[HSE06 (relaxed in HSE06)] interstitial O in a non-crystalline In-Ga-Zn mixed oxide (In:Ga:Zn = 2:1:1 by moles of metal), peroxide site, bond lengths at q = 0: O(1)–Ga 2.09 Å, O(1)–In 2.29 Å, O(2)–In 2.18 and 2.19 Å (remark: a learned potential made the glass; not checked against measurements, and a related check on crystals missed; one site in one model): effective Hubbard correlation energy U of the defect = -0.53 eV
[r²SCAN] interstitial O in amorphous In-Ga-Zn oxide (In:Ga:Zn = 1:3:6), at a site where it rests at charge 0 as a peroxide ion, with O bonded to Ga at 1.93 Å, Ga at 1.95 Å, and O bonded to Zn at 1.97 Å, Zn at 2.05 Å (remark: a learned potential made the glass; not checked against measurements, and a related check on crystals missed; a single hole may be bound too weakly; one site in one model; includes a lasting rearrangement of the glass): effective Hubbard correlation energy U of the defect = 0.12 eV
[HSE06 (relaxed in HSE06)] N_O in amorphous Ga-Zn oxide (Ga:Zn = 1:5), original O-site coordination: 1 Ga + 3 Zn at 1.82, 1.96, 2.02 and 2.38 Å, respectively (remark: a learned potential made the glass; not checked against measurements, and a related check on crystals missed; one site in one model): effective Hubbard correlation energy U of the defect = 0.27 eV
[DD-PBE0] interstitial O in a non-crystalline In-Ga-Zn mixed oxide (In:Ga:Zn = 5:1:6 by moles of metal), at a site where it rests at charge 0 as a peroxide ion, with O bonded to Zn at 2.00 Å, In at 2.18 Å, and O bonded to Zn at 2.05 Å, In at 2.20 Å, In at 2.34 Å (remark: a learned potential made the glass; not checked against measurements, and a related check on crystals missed; a single hole may be bound too weakly; one site in one model; includes a lasting rearrangement of the glass): effective Hubbard correlation energy U of the defect = -0.70 eV
[HISS] dangling bond of a carbon antisite (top-layer silicon site, bonded to three carbon atoms) near the polar-face 4H-SiC–SiO₂ interface of model 4, 1.1 Å into the 4H-SiC from its (0001) silicon-face interface with SiO₂ (interface 1) (remark: one site in one model; the same calculation in HSE06 failed its lab check): effective correlation energy U_eff at charge state 0 = 2.29 eV
[HSE06] amorphous In-Zn-O (In:Zn = 1:2) containing one interstitial O₂ molecule, at a site beside a void where it rests at charge 0 as a triplet O2 molecule, with O bonded to no metal, and O bonded to Zn at 2.34 Å, Zn at 2.44 Å (remark: a learned potential made the glass; not checked against measurements, and a related check on crystals missed; one site in one model; includes a lasting rearrangement of the glass): effective Hubbard correlation energy U of the defect = 0.43 eV
[r²SCAN] an N vacancy near the interface of SiO2 on GaN(1-100), 0.6 Å into the GaN from interface 2, at a site bonded to 3 Ga + 1 Si (remark: one site in one model; the defect moves or rebonds away from this site; the same calculation in HSE06 missed its lab check): effective correlation energy U_eff at charge state 0 = -0.04 eV
[DD-PBE0] amorphous In-Zn-O (In:Zn = 2:1) containing one interstitial O₂ molecule, at a site beside a void where it rests at charge 0 as a triplet O2 molecule, with O bonded to Zn at 2.33 Å, and O bonded to Zn at 2.35 Å (remark: a learned potential made the glass; not checked against measurements, and a related check on crystals missed; one site in one model; includes a lasting rearrangement of the glass): effective Hubbard correlation energy U of the defect = 0.28 eV
[HISS] substitutional N at the O site in low-density amorphous InGaZnO₄ (ρ = 4.75 g/cm³), on a threefold-coordinated O site with In neighbors at 2.11, 2.14 and 2.26 Å in the pristine host (remark: a learned potential made the glass; not checked against measurements, and a related check on crystals missed; a single hole may be bound too weakly; one site in one model): effective Hubbard correlation energy U of the defect = 0.91 eV
[HSE06] O vacancy close to the Si(001)/Al₂O₃ interface, amorphous Al₂O₃ side, 6.7 Å from Si/Al₂O₃ interface 1 at the upper Si(001) face, site coordinated to 3 Al (remark: one site in one model; includes a wider rearrangement of the stack; not converged with the cell's size; a lower structure may be missing; this method missed its lab check): effective correlation energy U_eff at charge state +1 = -0.11 eV
[TASK] an O vacancy near the interface of monoclinic HfO2(001) on amorphous SiO2, 2.0 Å into the amorphous SiO2 from interface 1, at a site bonded to 2 Si (remark: one site in one model; a nearby site is lower; a lower state of another sort isn't counted; the same calculation in HSE06 missed its lab check): effective correlation energy U_eff at charge state +1 = -0.26 eV
[r²SCAN] vacant Si site near the boundary between HfO₂ and a Si(001) substrate, in Si, 1.7 Å from interface 1 (upper Si(001) face in contact with HfO₂), site coordinated by 4 Si (remark: one site in one model; includes a wider rearrangement of the stack; not converged with the cell's size; the same calculation in HSE06 missed its lab check): effective correlation energy U_eff at charge state +1 = 0.82 eV, effective correlation energy U_eff at charge state 0 = -0.33 eV
[HSE06 (relaxed in HSE06)] interstitial O in amorphous In-Ga-Zn oxide (In:Ga:Zn = 3:1:2), at a site where it rests at charge 0 as a peroxide ion, with O bonded to Zn at 2.02 Å, and O bonded to Zn at 1.93 Å, Ga at 1.98 Å, In at 2.39 Å (remark: a learned potential made the glass; not checked against measurements, and a related check on crystals missed; one site in one model): effective Hubbard correlation energy U of the defect = -0.27 eV
[HSE06] a Si dangling bond (backed by two O and one Si) near the interface of SiO2 on Si(111), 1.4 Å into the amorphous SiO2 from interface 1 (remark: one site in one model; this method missed its lab check): effective correlation energy U_eff at charge state 0 = 1.00 eV
[r²SCAN] Al₂O₃/GaN(0001) interface with a nearby nitrogen vacancy, 6.2 Å into GaN from interface 2, N-polarity (0001̄) face of GaN touching Al₂O₃, 4 bonds to Ga (remark: one site in one model; the same calculation in HSE06 missed its lab check): effective correlation energy U_eff at charge state +2 = -0.02 eV, effective correlation energy U_eff at charge state +1 = 2.51 eV, effective correlation energy U_eff at charge state 0 = 0.18 eV
[HISS] N_O in amorphous In-Ga oxide (In:Ga = 1:2), on a threefold-coordinated O site with Ga neighbors at 1.86, 1.87 and 2.06 Å in the pristine host (remark: a learned potential made the glass; not checked against measurements, and a related check on crystals missed; a single hole may be bound too weakly; one site in one model): effective Hubbard correlation energy U of the defect = 0.60 eV
[r²SCAN] N vacancy near the interface of a Si₃N₄ layer on the polar faces of GaN, interface 2, GaN (0001̄) (N face)/amorphous Si₃N₄, d = 4.0 Å into the Si₃N₄, site bonded to 3 Si atoms (remark: one site in one model; not converged with the cell's size; the same calculation in HSE06 missed its lab check): effective correlation energy U_eff at charge state +2 = -1.03 eV
[HSE06] interstitial O₂ in a-InGaZnO with In:Ga:Zn = 1:1:4, site beside a cavity, triplet O₂ when q = 0, no metal–O bond at either end (remark: a learned potential made the glass; not checked against measurements, and a related check on crystals missed; one site in one model): effective Hubbard correlation energy U of the defect = 0.52 eV
[HISS] self-trapped holes (peroxide, charge state +2) in amorphous Ga-Zn-O (Ga:Zn = 5:1), on atoms within a few Å of an O site at the VBM, initially bonded to Ga (1.83 Å), Ga (1.84 Å) and Zn (2.01 Å) (remark: a learned potential made the glass; not checked against measurements, and a related check on crystals missed; a single hole may be bound too weakly; one site in one model; a lower form of another sort isn't counted): effective Hubbard correlation energy U of the defect = -2.28 eV
[HISS] hydrogen interstitial near the heterointerface of an amorphous Al₂O₃ film on amorphous In₃GaZn₂O₈, d = 0.5 Å from interface 2 into a-Al₂O₃, bonding: 1 O (q = +1), 1 In + 1 Zn (q = -1) (remark: one site in one model; its depth differs with its charge; the same calculation in HSE06 missed its lab check): effective correlation energy U_eff at charge state 0 = -4.96 eV
[r²SCAN] interstitial O₂ in a-InGaZnO with In:Ga:Zn = 3:1:1, void-adjacent site, q = 0 geometry: triplet O₂, d(O–In) = 2.59 Å, no metal bond on the second O (remark: a learned potential made the glass; not checked against measurements, and a related check on crystals missed; one site in one model; includes a lasting rearrangement of the glass; in a larger cell the conduction band may take its electrons): effective Hubbard correlation energy U of the defect = 0.26 eV
[r²SCAN] oxygen vacancy near the a-Al₂O₃/a-InGaZn₄O₇ interface, 3.8 Å from interface 2 in a-InGaZn₄O₇, coordinated by 1 Ga, 1 In and 1 Zn (remark: one site in one model; the defect moves or rebonds away from this site; a nearby site is lower; a lower state of another sort isn't counted; not converged with the cell's size; a lower structure may be missing; the same calculation in HSE06 missed its lab check): effective correlation energy U_eff at charge state +1 = -0.31 eV
[DD-PBE0] N_O in amorphous In-Ga-Zn-O (In:Ga:Zn = 5:1:3), O site originally coordinated by two Zn at 1.90 and 2.10 Å and two In at 2.11 and 2.15 Å (remark: a learned potential made the glass; not checked against measurements, and a related check on crystals missed; a single hole may be bound too weakly; one site in one model): effective Hubbard correlation energy U of the defect = -0.11 eV
[HISS] (O₂)_i in a-Ga₂O₃, site beside a cavity, triplet O₂ when q = 0, no metal–O bond at either end (remark: a learned potential made the glass; not checked against measurements, and a related check on crystals missed; one site in one model): effective Hubbard correlation energy U of the defect = -0.09 eV